First-principles data

SrHOBr (P63mc)
functional: HSE06
a: 4.199 Å
unit cell dimension c: 10.67 Å
mass density: 3.762 g/cm³
avg. NN distance r_NN: 1.846 Å
shortest interatomic distance: 0.964 Å

Mg5ZnGa6 (Immm), Al substitutional on Mg (site 1 of 3), substitution level 1/15
functional: PBEsol
substitutional energy: 0.27 eV

Y6Rh5Ga (C2/m), neutral Y vacancy (next to 2 Ga, 6 Rh and 6 Y), 24-atom host supercell
functional: r²SCAN
average outward breathing displacement of the defect's nearest neighbours: 0.061 Å
largest host-atom relaxation distance: 1.301 Å

TiAg3Zn12 (P4/mmm), neutral Ag vacancy (site 2 of 2), 32-atom host supercell
functional: r2SCAN+SOC
DOS within ~0.4 eV of E_F: 0.325 states/eV per atom

Ti2PdS6 (P-1), two-dimensional (2D) nanosheet, thickness 1 layer
functional: MS-B86bl
IP: 5.48 eV

SrIn2P2 (R-3m), Sn substitutional on P, substitution level 1/14
functional: r2SCAN+D3(BJ)-ATM
remark: doubtful
substitutional energy: 1.74 eV

Ca2TiPt3Si4 (C222), Pd substitutional on Pt (4-fold site), substitution level 1/9
functional: r²SCAN
a: 5.821 Å
unit-cell edge length b: 5.825 Å
unit cell dimension c: 10.50 Å
doped-site bond distance d_avg, averaged over the 4 nearest neighbours: 2.562 Å
volumetric strain based on volume per atom: 0.287 %

NbSn2 (I4/mcm)
functional: PBEsol
C33: 176.0 GPa
C44: 52.48 GPa
Voigt-Reuss-Hill Poisson ratio ν_VRH: 0.278
longitudinal acoustic velocity (polycrystalline average): 4.657 km/s
S-wave velocity of the polycrystalline material: 2.581 km/s
Θ_D (elastic): 306.0 K

Ag2CdGeS4 (Pna21), Zn substituting for Cd, 1 in 4
functional: LDA
computed largest energy gap near the Fermi level: 0.740 eV
computed HOMO-LUMO gap: 0.740 eV
observed: undoped Ag2CdGeS4 (orthorhombic, Pna2_1, Pna21): band gap = 2.32 eV

Sc2Se (P63/mmc), (10-11) face, 8.9 Å thick
functional: HSE12s
DOS within ~0.2 eV of E_F: 0.739 states/eV per atom

Hf3TiBi2P2 (P3m1), (11-20) surface, 9.4 Å film
functional: r²SCAN
vacuum work function: 4.17 eV

NiCu3 (R-3m), Au substitutional on Cu (site 3 of 4), doped with 4.17% gold
functional: MS-B86bl
remark: doubtful: differences from other cells or methods may come from unequal k-meshes, smearings or other settings
DOS within ~0.4 eV of E_F: 0.638 states/eV per atom

Sr3HfFe2O9 (P-3m1), Mn substitutional on Fe, substitution level 1/6
functional: HSEsol
remark: doubtful: the cells may differ in a second way, such as a distortion that only some of them made, so their differences needn't come from the stated change
computed HOMO-LUMO gap: 0.757 eV
largest atomic spin magnetic moment: 3.869 μ_B

Pt2Te3 (R-3c), neutral native Te interstitial, Te-rich limit, 30-atom supercell
functional: r2SCAN+D3(BJ)+SOC
remark: doubtful: it includes the strain energy of another functional's geometry
formation enthalpy: 2.20 eV

NaRhS2 (R-3m), neutral S vacancy, 28-atom host supercell
functional: HSE06
computed largest energy gap near the Fermi level: 1.394 eV
computed HOMO-LUMO gap: 1.394 eV

CdCN2 (R-3m)
functional: HSE06
computed E_g^dir: 3.699 eV

Mn3Pd7 (C2/m)
functional: PBEsol
remark: not the ground state
lowest optical phonon frequency at Γ (imaginary shown as negative): 72.25 cm^-1

CaLa2Pt2PdSn3 (Amm2), (010) face, 13.1 Å thick
functional: HSE06
vacuum work function: 2.67 eV

CaTiN2 (Pmmn), (100) face, 3.6 Å thick
functional: r²SCAN
electron affinity χ: 1.35 eV

La8As5P (I-4), Sb substituting for As (site 2 of 2), 10% Sb
functional: r²SCAN
a: 9.216 Å
unit cell dimension c: 9.290 Å
doped-site bond distance d_avg, averaged over the 8 nearest neighbours: 3.303 Å
volumetric strain based on volume per atom: 1.612 %

HfW2 (P63/mmc), Ta substitutional on W (6-fold site), substitution level 1/24
functional: HSE06
substitutional energy: 0.14 eV

FeBiO4 (I41md), neutral O vacancy (2-fold site), 36-atom host supercell
functional: r2SCAN+rVV10
remark: doubtful: the cells may be in different spin or electronic states, so their differences needn't come from the stated change
DOS within ~0.4 eV of E_F: 0.168 states/eV per atom
electron spin polarization in an energy window around E_F: 6.94 %
net magnetic moment of the simulation cell (spin only): 21.12 μ_B
largest atomic spin magnetic moment: 3.681 μ_B

ScTiP (P4/nmm), (001) surface, 14.1 Å film
functional: HSE06
vacuum work function: 2.38 eV

CsScCdCl6 (P312), (11-20) surface, 6.7 Å film
functional: HSE06
avg. NN distance r_NN: 2.520 Å
slab thickness d between the centres of the outermost atoms: 6.537 Å
shortest interatomic distance: 2.309 Å